## splitting of chemisorbed CH3NH into adsorbed CH3N and a hydrogen adatom on Si-terminated MoSi2(112) with the tetragonal structure
r2SCAN+rVV10//rev-vdW-DF2 results
remark: the same calculation in rev-vdW-DF2 missed its lab check
forward activation barrier from the adsorbed reactant: 1.65 eV

## adsorbed CH2C(O)O on Rh(111)
rev-vdW-DF2 results
smallest bond length between C of the adsorbate and Rh of the surface: 2.14 Å
smallest bond length between O of the adsorbate and Rh of the surface: 2.05 Å
adsorbate C–H bond length: 1.09 Å
r(C–C) within the adsorbate: 1.46 Å
adsorbate C–O bond length: 1.31 Å